Computed values

With r²SCAN, we obtain for Re diffusion along the Σ5 (310)[001] symmetric tilt grain boundary in fcc Ir (remark: this method missed its lab check) a migration barrier of the pair of substitutional Re and a vacancy on Ir sites (along [001]) of 1.79 eV, a migration barrier of the pair of substitutional Re and a vacancy on Ir sites (along [1-30]) of 2.28 eV and a migration barrier of the Re interstitial or interstitialcy (along [001]) of 0.80 eV.